DFT results

With PBEsol, we obtain for MgZn3Cd2S2Se4 [Cm] an average electron effective mass of 0.12 m_e. With SG4, we obtain for CdSnGe2O6 [C2/c] an average electron effective mass of 0.92 m_e. With TASK, we obtain for orthorhombic AlInBP3 [No. 44] (remark: doubtful) an average electron effective mass of 0.37 m_e. With PBEsol, we obtain for monoclinic HgN2 [No. 12] an average electron effective mass of 0.16 m_e. With rVV10, we obtain for a 2D sheet of monoclinic Sn2CaBr6 [No. 12] (3 monolayers) an average electron effective mass of 0.42 m_e. Calculations on SnPbTi2O6 [I4mm] with WC (remark: doubtful) yield an average electron effective mass of 1.03 m_e. With r2SCAN, we obtain for MgCu2SiS4 [I-42m] an average electron effective mass of 0.28 m_e. Calculations on orthorhombic LuYCaO4 [No. 36] with r2SCAN yield an average electron effective mass of 0.76 m_e. Calculations on trigonal V2TiBaO8 [No. 164] with vdW-DF3-opt1 yield an average electron effective mass of 1.05 m_e. Calculations on trigonal Nb4Sr4BaO15 [No. 156] with N12 yield an average electron effective mass of 0.89 m_e. With HSE06, we obtain for orthorhombic RbCsAs3 [No. 69] (remark: doubtful) an average electron effective mass of 1.21 m_e. Calculations on monoclinic Cd6S2SeTe3 [No. 8] with PBEsol yield an average electron effective mass of 0.06 m_e.